First-principles data

When a freestanding sheet of InTe (two layers, turned 180°, Te over Te) is calculated with PBE+D3(BJ), the conduction band minimum below the vacuum level is 3.97 eV.

We ran rev-vdW-DF2 on a sheet of TiSSe (two layers, turned 180°, S over Ti) (remark: doubtful) and found that its E_vac − EF is 5.61 eV.

We ran PET-MAD-S 1.6 (machine-learned potential) on YScO3 (#156) (1 + 1 superlattice) and found that its volume per atom is 12.4 Å^3/atom.

We ran DFT (PBEsol) on InGaPBi (#156) and found that its formation enthalpy is 0.06 eV per atom.

We ran PBE+D3(BJ) on a freestanding sheet of Sb2Se2Te (two layers, turned 180°, Se over Sb) and found that its bilayer binding energy is 0.412 J m-2.

We ran HSE06@PBE on a freestanding sheet of InS and found that its E_vac − E_VBM is 6.94 eV.

When Hf3Zr3C2N2 (#146) (2 + 2 superlattice) is calculated with MACE-MPA-0 (machine-learned potential), the formation enthalpy is -1.13 eV per atom.

We ran LAK on SnPb (P4/mmm) (1 + 1 superlattice) (remark: doubtful: the k-mesh, or the interpolation on it, may be too coarse) and found that its electronic density of states near the Fermi level (within about 0.4 eV) is 0.485 states/eV per atom.

When Cr3Si-type Nb3Pt is calculated with rev-vdW-DF2 (remark: doubtful: it includes the strain energy of another functional's geometry), the formation enthalpy is -0.43 eV per atom.

We ran DFT (PBE) on TiMoSeS (P3m1) and found that its bulk modulus K is 150 GPa.

When Hf2ZrCBN (#7) (2 + 2 superlattice) is calculated with PET-OMat-S (machine-learned potential), the volume per atom is 12.9 Å^3/atom.

We ran DFT (PBE) on Ca2SrMgSi2 (#26) (1 + 1 superlattice) and found that its mass per unit volume is 2.540 g/cm^3, its average nearest-neighbor distance is 2.954 angstrom, its lattice parameter a is 4.717 angstrom, its unit-cell edge length b is 9.079 angstrom, its c-axis lattice parameter is 7.579 angstrom and its average distance between Mg and its 4 nearest neighbours is 2.866 angstrom.

We ran PET-OMat-S (machine-learned potential) on Ir2Ni2GeSi3 (#6) and found that its bulk modulus K is 179 GPa.

When Pb2HfTiN4 (Cm) (1 + 1 superlattice) is calculated with r2SCAN meta-GGA, the direction-averaged hole mass mh (harmonic mean) is 0.786 m₀.

When Ti2W2CN (#44) is calculated with PET-OMAD-S (machine-learned potential), the Debye temperature ΘD from the average sound velocity is 422.1 K.

When La3Sc (#44) is calculated with r²SCAN+SOC (remark: doubtful: it includes the strain energy of another functional's geometry), the formation enthalpy is 0.06 eV per atom.

We ran DFT (PBE) on ScTaO4 (#65) (remark: doubtful) and found that its direction-averaged hole mass mh (harmonic mean) is 2.280 m₀.

When Cd3SSe2 (#44) is calculated with DFT (PBEsol), the lattice parameter a is 4.245 angstrom, the unit-cell edge length b is 12.74 angstrom, the c-axis lattice parameter is 5.998 angstrom, the mass per unit volume is 5.397 g/cm^3, the average nearest-neighbor distance is 2.564 angstrom and the average distance between Se and its 4 nearest neighbours is 2.633 angstrom.

When BaSrZrSnO6 (#47) (1 + 1 superlattice) is calculated with TPSS (remark: doubtful), the conduction-band effective mass is 0.41 m₀.

When GaAlSiO (P3m1) is calculated with DFT (PBEsol), the calculated E_gap is 0.00 eV.

We ran PET-MAD-S 1.6 (machine-learned potential) on Cs2Sn2IBrCl4 (#123) (1 + 1 superlattice) and found that its volume per atom is 37.5 Å^3/atom.

We ran DFT-LDA on RhNiCu (#44) and found that its electronic density of states near the Fermi level (within about 0.4 eV) is 1.417 states/eV per atom, its spin polarization near EF is -21.07 % and its largest local magnetic moment (spin contribution) is 0.532 μ_B.

When a freestanding sheet of MoTe2 (two layers, parallel, Te over Te) is calculated with HSE06@PBE (remark: doubtful: the step to a band edge, which was taken from another method's bands, may not hold here), the E_vac − E_VBM is 4.96 eV.

When Mg2AuAgZnCd (P3m1) (2 + 2 superlattice) is calculated with DFT (PBE), the volume per atom is 18.9 Å^3/atom.